Computed values

With DFT-PBEsol, we obtain for Al_Hg in β-HgS (1/16 substitution) (remark: doubtful) a substitutional energy of -1.79 eV.
With DFT-PBE, we obtain for Mg substituting for Na (site 2 of 2) in Na2Cd3S4 (space group P-43m) (1 in 8) (remark: doubtful: it includes the strain energy of another functional's geometry) a substitutional energy of 0.35 eV.
Calculations on Ca_Sc (site 2 of 3) in Sc5GaN6 (space group P4/mmm) (1/20 substitution) with DFT-PBEsol (remark: doubtful) yield a substitutional energy of 3.40 eV.
Calculations on Pb substituting for Li (next to 4 Bi and 4 Li) in cubic Li3Bi (space group Fm-3m) (1 in 24) with DFT (LDA) (remark: doubtful: it includes the strain energy of another functional's geometry) yield a substitutional energy of 2.34 eV.
With DFT-PBE, we obtain for B_C (next to 6 W) in W2MoC3 (space group P-6m2) (1/12 substitution) a substitutional energy of 0.69 eV.
Calculations on La_Ba in BaMn2As2 (space group I4/mmm) (1/5 substitution) with DFT-PBEsol yield a substitutional energy of 0.22 eV.
With DFT-r2SCAN, we obtain for Ga substituting for Ti in HfTiO4 (space group P21212) (1 in 4) a substitutional energy of 6.33 eV.
With DFT (LDA), we obtain for In_Ge (next to 4 Ge) in SnGe2 (space group P3m1) (1/16 substitution) a substitutional energy of 0.25 eV.
With DFT-PBE, we obtain for Cu_Zn in schafarzikite-type ZnSb2O4 (1/4 substitution) a substitutional energy of 1.96 eV.
Calculations on W_Ta in TaNbN (space group P3m1) (1/9 substitution) with DFT-PBEsol yield a substitutional energy of 1.38 eV.
Calculations on S_Ge (site 1 of 3) in SiGe (space group P3m1) (1/12 substitution) with DFT-PBEsol (remark: doubtful) yield a substitutional energy of 0.92 eV.
Calculations on Ga_Hg in CdHgZnSe3 (space group Imm2) (1/5 substitution) with DFT-PBEsol (remark: doubtful) yield a substitutional energy of -0.25 eV.